- W(110)–amorphous HfO2–W(110) junction with O added at an areal density of 6.2 nm⁻², model's only W atom bonded to eight W and two O in the electrode in a stack: PBEsol on r2SCAN geometries (remark: atoms' shifts narrowly missed their lab check; one small model of the interface; the stack has a lower, rebuilt form) W 4f binding-energy shift without final-state screening, taking the mean line inside the electrode as zero 0.53 eV